DFT results

With DFT (PBEsol), we obtain for Ca2HfSnO6 (C2/m) a volume per atom of 13 Å^3/atom.
With r2SCAN meta-GGA, we obtain for BeZn3TeS3 (Cm) a conduction-band effective mass of 0.25 m₀.
With PET-OMat-S (machine-learned potential), we obtain for Ni2CuSn (I4/mmm) a Hill-averaged shear modulus GH of 45.84 GPa, an E_Hill of 124.8 GPa, an elastic stiffness c11 of 209.1 GPa, an elastic stiffness c12 of 96.41 GPa, an elastic stiffness c13 of 140.3 GPa and an elastic stiffness c33 of 171.6 GPa.
Calculations on NdOs2Al2B (P4/mmm) with r2SCAN meta-GGA yield a formation energy of -0.6 eV atom⁻¹.
With PET-MAD-S 1.6 (machine-learned potential), we obtain for KTlO2 (P-3m1) an elastic stiffness c44 of 16.37 GPa, a ν_VRH of 0.342, a longitudinal wave velocity of the polycrystalline aggregate of 4.047 km s⁻¹, an aggregate shear-wave velocity VS of 1.983 km s⁻¹ and a Debye characteristic temperature from elastic data of 263.2 K.
Calculations on BaSrCaFeO5 (Imm2) (at 8 GPa) with optB86b-vdW yield a calculated Eg of 0.0 eV.
Calculations on chalcostibite copper antimony disulfide (Pnma) (at 2 GPa) with DFT-LDA yield a calculated Eg of 0.7 eV. Measurements on CuSbS2 (Pnma) find an optical gap of 1.5 eV (surface oxidised to antimony oxide, optical measurements).
With r2SCAN+D3(BJ), we obtain for 2H-WS2 (P63/mmc) (-1% uniaxial strain along [1-100]) an average lateral strain of 0.187 %.
With Stillinger-Weber (force field), we obtain for Hg3Zn2S5 (R3m) a minimum optical phonon frequency ω_min at the Γ point (imaginary modes negative) of 34.22 cm⁻¹.
Calculations on Zn6SSe5 (P3m1) with AM05 yield a volume per atom of 23 Å^3/atom.
With r2SCAN meta-GGA, we obtain for Ti2PdNiZn2In2 (P-4m2) (at the lattice parameters of Zr2PdNiZn2In2) a minimum optical phonon frequency ω_min at the Γ point (imaginary modes negative) of -34.06 cm⁻¹.
With rVV10, we obtain for zirconium disulfide (P63mc) (under uniaxial strain of +1% in the [11-20] direction) a minimum optical phonon frequency ω_min at the Γ point (imaginary modes negative) of 22.53 cm⁻¹.